Simulation summary

Ga on Si's site at the Si core of the Lomer edge dislocation in SiC (F-43m) (Burgers vector 1/2⟨110⟩, line along ⟨110⟩, glide plane (001), core structure: 5/7 ring, one defect per 12.3 Å of line) was studied in r²SCAN (remark: the crystal between the cell's cores is strongly sheared), where its distance from Ga to its nearest atom (in the bulk, charge -1) equals 2.00 Å and its Löwdin charge of Ga (in the bulk, charge -1) equals 0.53 e.